DFT results

When Hg7BiO8 (Cm, #8) (dopants on mutually distant sites) is calculated with optB88-vdW (remark: doubtful: it includes the strain energy of another functional's geometry), the defect–defect interaction energy (negative if attractive) is -0.415 eV.
We ran HSE on Mg substituting for Ca in CaZn (P63/mmc) (6.25% Mg) and found that its D(E) averaged from about 0.4 eV below to about 0.4 eV above EF is 0.596 states/eV per atom.
When a neutral native As interstitial in Ga6Al2N3As5 (P1, #1) (32-atom host supercell, chemical potentials taken from the elemental phases) is calculated with GGA-PBEsol, the formation enthalpy is 2.47 eV.
We ran r²SCAN on PdNiAgIn2 (P3m1, #156) and found that its unit-cell parameter a is 4.425 Å and its cell length c is 10.82 Å.
When a neutral Mo-on-Nb antisite in TiNbMo2 (Fm-3m) (32-atom cell, from the pure elements) is calculated with GGA-PBEsol, the formation enthalpy is -0.15 eV.
When ordered Mg0.5Hg0.5Se (I-42d, #122) is calculated with HSE12, the theoretical minimum direct band gap is 1.919 eV.
We ran r²SCAN on the (010) surface plane of Si4C3Ge (Pmn21, #31) (thickness t = 11.5 Å) and found that its workfunction is 4.55 eV.
When Ca2Mg2Cu (R-3m) is calculated with HSE, the theoretical energy band gap is 0.00 eV.
We ran r²SCAN on Al substituting for Mn in Heusler Co2MnGa (Fm-3m) (1 in 8) and found that its substitution energy is -0.26 eV.
We ran optB88-vdW on Mo2RuCu (P4mm, #99) (remark: doubtful: it includes the strain energy of another functional's geometry) and found that its formation energy is 0.21 eV/atom.
We ran PET-OMat-S (machine-learned potential) on ZnVO3 (Cmcm) and found that its min. optical phonon freq. at Γ (imag. as negative) is 89.56 cm^-1.
When Au on the Zn site in Mg3Cu2Zn2P4 (P-3m1, #164) (1 out of 8) is calculated with GGA-PBEsol, the D(E) averaged from about 0.4 eV below to about 0.4 eV above EF is 0.099 states/eV per atom.
When the (100) surface plane of ordered Mg0.2Cd0.8Se (I-4, #82) (thickness t = 9.6 Å) is calculated with BEEF-vdW, the electron affinity is 4.90 eV.
We ran PET-OMat-S (machine-learned potential) on a neutral Si vacancy defect (5-fold site) in ThRuSi3 (I4mm, #107) (25-atom host supercell, chemical potentials taken from the elemental phases) and found that its formation enthalpy is 2.28 eV.
When TaNb3AsP3 (C2, #5) is calculated with GGA-PBEsol, the Voigt–Reuss–Hill shear modulus is 114.3 GPa, the modulus of elasticity (Hill average) is 288.2 GPa and the Poisson's ratio (Voigt–Reuss–Hill average) is 0.260.
When the (010) surface plane of YO2 (C2/m, #12) (thickness t = 7.4 Å) is calculated with HISS, the theoretical energy band gap is 4.64 eV.
We ran HSE on a neutral native Y interstitial in YScCSe (P63mc, #186) (32-atom host supercell, chemical potentials taken from the elemental phases) (remark: doubtful: it includes the strain energy of another functional's geometry) and found that its formation enthalpy is 5.59 eV.
When the (100) surface plane of ordered Ga0.8Al0.2Sb (I-4, #82) (thickness t = 14.5 Å) is calculated with HSE, the theoretical energy band gap is 1.07 eV. Experimentally, Ga0.8Al0.2Sb (alloy, F-43m) has a band gap of 0.94 eV (300 K, cast ingot, p-type 8.6e17 to 2.8e18 cm-3, optical).
When Zn substituting for Ni in HfNiSi2 (P4/nmm) (1 in 8) is calculated with GGA-PBEsol, the D(E) averaged from about 0.4 eV below to about 0.4 eV above EF is 0.551 states/eV per atom.
We ran r²SCAN on WPt2Cu (P4/mmm, #123) and found that its unit-cell parameter a is 2.781 Å and its cell length c is 7.455 Å.
We ran r²SCAN+D3(BJ) on Pb substituting for Te (6-fold site) in Te4O9 (R-3) (1 in 8) and found that its unit-cell parameter a is 9.445 Å, its cell length c is 14.41 Å, its mean distance between the dopant and its 6 nearest neighbours is 2.167 Å and its change in cell volume per atom is 2.243 %.
When In6AsSb5 (Amm2) is calculated with MS0, the D(E) averaged from about 0.4 eV below to about 0.4 eV above EF is 0.337 states/eV per atom.
When I on the S site (site 1 of 5) in a sheet of TiMo2S5Se (1 out of 15) is calculated with r²SCAN, the unit-cell parameter a is 3.264 Å, the lattice parameter b is 17.12 Å, the thickness t measured between outermost atomic centres is 3.590 Å, the mean distance between the dopant and its 3 nearest neighbours is 2.756 Å and the relative change in area per atom is 1.206 %.
When Pt2CuAl (I4/mmm, #139) is calculated with r²SCAN, the D(E) averaged from about 0.2 eV below to about 0.2 eV above EF is 0.226 states/eV per atom and the average vF is 10.12 10⁵ m/s.
When Sr2IrNiO6 (I4/m) is calculated with HSE, the theoretical widest band gap in the vicinity of the Fermi level is 1.538 eV, the theoretical HOMO-LUMO gap is 1.538 eV and the max. atomic spin moment ms is 1.791 μ_B.
When Ga on the Zn site in Mg2ZnS2Se (Cmc21, #36) (1 out of 8) is calculated with BLYP (remark: doubtful: the moment doesn't fit the electron count, so bands are partly filled on this k-mesh), the theoretical widest band gap in the vicinity of the Fermi level is 2.268 eV and the theoretical HOMO-LUMO gap is 0.000 eV.
We ran MS-PBEl on Cd on the Ag site in IrAgCu6 (P4/mmm, #123) (1 out of 4) and found that its D(E) averaged from about 0.4 eV below to about 0.4 eV above EF is 0.582 states/eV per atom.
When the (010) surface plane of W2CoNi (C2/m, #12) (thickness t = 6.9 Å) is calculated with PBEsol+DMFT, the highest long-lived on-site d-electron moment in the paramagnetic (PM) phase is 0.590 μ_B, the maximum short-time (τ = 0) d-shell moment is 1.531 μ_B and the quasiparticle mass renormalization is 1.487.
When Zr3MnAl3Si2 (P-62m, #189) is calculated with N12 (remark: doubtful: it includes the strain energy of another functional's geometry), the formation energy is -0.78 eV/atom.
When the (110) surface plane of TiAuZn2 (F-43m, #216) (thickness t = 4.4 Å) is calculated with r²SCAN, the average nearest-neighbor distance is 2.666 Å, the separation of the film's two opposite outermost atomic planes is 2.947 Å and the minimum distance between any two atoms is 2.608 Å.
We ran PET-OMat-S (machine-learned potential) on ordered Si0.5Ge0.5C (Pmn21, #31) and found that its K0 is 174 GPa.
We ran GGA-PBEsol on a neutral Cu vacancy defect in ScTiCu4Al2 (Fddd, #70) (32-atom host supercell) and found that its D(E) averaged from about 0.4 eV below to about 0.4 eV above EF is 0.349 states/eV per atom.